Simulation summary

OH-terminated amorphous HfO$_2$ (6.7 OH nm⁻²), reaction O-H* + HfCp(NMe2)3 → O-Hf(C5H5)(NMe2)2* + HNMe2 (HfCp(NMe2)3 = (cyclopentadienyl)tris(dimethylamido)hafnium) at a full inhibitor layer of trichloro(propyl)silane (bound by Si(nPr)Cl3 + H* → SiC3H7Cl2* + HCl; 2.5 per nm²), 1.19 nm² cell; r²SCAN+rVV10 (remark: not checked against measurements; one patch of a glass that a learned potential made); reaction energy (from the separated reactants to the separated products) 1.41 eV
reaction RhCp(CO)2* + H* → Rh(CO)2* + CpH* on Rh(211); optB88-vdW//rev-vdW-DF2 (remark: this method puts whole depositions too far uphill; a bond is so stretched that an adsorbate may be little more than its pieces); reaction energy (each species adsorbed separately) 0.05 eV
reaction Zr(N(CH3)2)4* → Zr(CH3NCH2)(N(CH3)2)3* + H* on Si-terminated ZrSi2(021) (axes c < a < b); r²SCAN+rVV10//rev-vdW-DF2 (remark: this method puts whole depositions too far uphill); reaction energy (each species adsorbed separately) -0.92 eV
W native oxide, modeled as a-WO$_3$ with 4.1 OH/nm², reaction [C4H12NSi]H* + MoCl5 → [C4H12NSi]MoCl4* + HCl at a full inhibitor layer of bis(dimethylamino)dimethylsilane (bound by SiMe2(NMe2)2 + 2 H* → SiC4H13N* + C2H7N; 2.0 per nm²), less one molecule per cell,, 1.46 nm² cell; HSE06-D3(BJ)//r²SCAN+rVV10 (remark: not checked against measurements; one patch of a glass that a learned potential made); reaction energy (from the separated reactants to the adsorbed products) 0.90 eV; reaction energy (from the separated reactants to the separated products) 1.50 eV
otherwise bare Si(001)-(2×1) with one Ge atom immediately beneath the site, reaction SiH2Cl* → SiHCl* + H* (decomposition of an adsorbed fragment; the group's H moves to a surface Si atom that is three or more bonds from its site, and its Si atom bonds to a surface Si atom that is two bonds from its site) at the two atoms of one dimer (Si-SiH2Cl and Si-Cl), 2.36 nm² cell; rev-vdW-DF2//r²SCAN+rVV10 (remark: not checked against measurements; a bare dimer is flat rather than buckled in some state); reaction energy -0.39 eV; reaction energy (to the product, at the best site found) -0.82 eV
*SiF$_2$I → *SiF$_2$ + *I on NbSi$_2$(10-12) (Si-terminated); rev-vdW-DF2 (remark: not checked against measurements); reaction energy (each species adsorbed separately) -0.35 eV
otherwise H-covered Si(110), reaction BH3(g) → BH2* + H* (dissociative adsorption) at two top atoms that surface each other across a trough (bare Si and bare Si), 1.25 nm² cell; r²SCAN+rVV10 (remark: not checked against measurements); reaction energy (from the separated reactants to the product) -2.18 eV
reaction Ru(CH3)Cp(CO)2* + O* → Ru(CH2)Cp(CO)2* + OH* on Ru(0001); rev-vdW-DF2 (remark: this method puts whole depositions too far uphill); reaction energy (each species adsorbed separately) 0.01 eV
amorphous Si$_3$N$_4$ (4.3 NH$_2$ and 4.3 NH per nm²) with MoF$_6$ chemisorbed at a surface N-H site as N-MoF$_5$* after loss of HF, reaction MoF5* + H2 → MoHF4* + HF, 1.16 nm² cell; optB88-vdW//r²SCAN+rVV10 (remark: not checked against measurements; its edge-sharing tetrahedra may be unusually reactive; one patch of a glass that a learned potential made; the precursor's own reaction is doubtful; the slab has a lower form); reaction energy (from the separated reactants to the adsorbed products) 0.88 eV; reaction energy (from the separated reactants to the separated products) 1.56 eV; reaction energy (from the separated reactants to the separated products, with the surface annealed) 1.09 eV; desorption energy of the gaseous product 0.68 eV
W(110) with a terrace F coverage of 0.9 nm⁻², etch step *WOF + *F → WOF2(g) (the W is an adatom, and takes F from the terrace), 1.13 nm² cell; RPBE//r²SCAN+rVV10 (remark: not checked against measurements; a structure isn't fully relaxed; its electronic state is in doubt; the open-shell product is less sure); reaction energy (to the separated products) 3.82 eV; desorption energy of the gaseous product 3.11 eV; desorption energy of the gaseous product (from its lowest adsorbed form found) 3.56 eV
dissociation step *CH$_3$C(O)$_2$CC(C)O → *CH$_3$C(O)O + *CC(C)O on the (110) facet of Mo; rev-vdW-DF2 (remark: not checked against measurements); reaction energy (each species adsorbed separately) -0.05 eV
hydroxylated monoclinic ZrO2(-111), with 4.5 bridging OH per nm², reaction HfCp(OMe)3 → Hf(C5H5)(OMe)2* + OMe* (with one of the surface's OH pulled off it and onto the Hf; HfCp(OMe)3 = (cyclopentadienyl)trimethoxohafnium), 1.33 nm² cell; r²SCAN+rVV10 (remark: not checked against measurements; the product is barely a minimum); reaction energy (from the separated reactants to the adsorbed products) -2.39 eV